Simulation summary

cubic In2O3, O–Mo defect pair (O_i–Mo_In), charge +1, C1 symmetry, local vibrational mode: the 2nd highest of 6 by r²SCAN (remark: its lab check passed, but had no case like this) → harmonic wavenumber shift Δν on substituting ¹⁸O for ¹⁶O at the defect's oxygen site -7.6 cm^-1, change in harmonic vibrational wavenumber when one ¹⁶O located 2.40 Å from the defect's oxygen is replaced by ¹⁸O -16.9 cm^-1
amorphous Si2N2O with NH2, OH and NH surface densities of 1.7, 3.4 and 3.4 nm⁻², respectively, etch step (*NH)2(*O)SiF + HF(g) + NH3(g) → (*NH)(*O)SiF2 + *NH2 + NH3(g) (HF breaking the Si-N back bond, with NH3 as the proton's relay), Si site with initial bond lengths Si–F 1.59 Å, Si–O 1.64 Å, Si–N 1.69 and 1.71 Å, 1.71 Å bond cleaved, 1.18 nm² cell by r2SCAN+rVV10 (remark: this method missed its lab check on barriers; a higher saddle may lie on the way; a proton is already shared or passed in the adsorbed state; its edge-sharing tetrahedra may be unusually reactive; one patch of a glass that a learned potential made; one site of one small amorphous model; the surface is metastable, as it has a lower form) → activation energy Ea with respect to the adsorbed reactant state 0.68 eV
amorphous Ga-Zn-O with Ga:Zn = 5:1, O atom (of a hydroxyl; neighbours Ga at 1.87 Å (which has 4 O), Ga at 1.91 Å (4 O); H at 1.009 Å; 1.01 Å from the defect) at interstitial H (charge +1; as a hydroxyl; nearest metals Ga at 2.4 Å, Ga at 2.5 Å, Ga at 2.5 Å, Zn at 3.0 Å and Ga at 3.1 Å) by r²SCAN (remark: not checked against measurements; a learned potential made the glass; without the cell's charged background, about 0.2 eV higher per unit of positive charge; with the core hole its sign may differ) → initial-state O 1s core-level shift (CLS) from the mean O binding energy in the defect-free film 1.28 eV, defect-induced initial-state shift in the O 1s binding energy of the same atom 1.58 eV
bare GaN(10-10), ordered monolayer of the amine C12H27N (R-NH2 → RNH2*, R = dodecyl), 3.04 molecules per nm², 1 per cell by rev-vdW-DF2 (remark: not checked against measurements; protons moved, so the layer isn't quite the equation's product) → grafting energy per molecule from the vapour onto the ungrafted surface (favourable when negative) -2.99 eV, reaction energy per unit area relative to the uncoated surface and gas-phase molecules (negative = favorable) -9.1 eV/nm²
surface-fluorinated monoclinic HfO2(-111) (F coverage: 18.3 atoms/nm²), ligand transfer F* + In(CH3)3 → CH3* + InF(CH3)2, which hands CH3 to a top Hf atom (originally bonded to 5 F and 3 O), 1.31 nm² surface cell by RPBE//r2SCAN+rVV10 (remark: r2SCAN+rVV10 missed its lab check on barriers; a barrierless path may exist; a lower path may exist; the starting site has a lower form; the surface is metastable, as it has a lower form) → energy barrier from the adsorbed state 0.77 eV, saddle-point energy relative to the separated reactants 1.07 eV, reverse barrier from the adsorbed products 1.60 eV
clean (111) surface of aluminum, N atom (bonded to 2 C and Zr) of intact adsorbed ZrCp(NMe2)3, areal coverage of 0.91 per square nanometer by r2SCAN ΔSCF on r2SCAN+rVV10 geometries (remark: not checked against measurements; partly dissociated, with a bond stretched by over 18%) → initial-state part of the N 1s shift (relative to N bonded to 2 C and Zr in gaseous ZrCp(NMe2)3, a mean over 3 such atoms, after adding the adsorbate-free surface's work function) 1.53 eV
hydroxylated wurtzite ZnO(0001), with 5.6 bridging OH per nm², ordered monolayer of the aminosilane C8H21NSi (O-H* + R-SiMe2(NMe2) → O-SiMe2R* + HNMe2, R = butyl), molecules packed at 2.77 per nm², 1 to a cell by optB88-vdW on rev-vdW-DF2 geometries (remark: this kind of calculation missed its lab check; the polar slab has an unscreened field; such changes were mostly too negative) → vacuum level shift ΔE_vac on coating, excluding band bending 0.79 eV
COOH adsorbed on the Mo(321) surface at an ethylbenzene precoverage of 1.2 nm⁻², 1.67 nm² cell, PhEt: ethylbenzene by rev-vdW-DF2 → total net Bader charge summed over the adsorbate atoms -0.89 e, change in surface work function after adsorption 0.10 eV, largest harmonic frequency of the adsorbed species 3514 cm^-1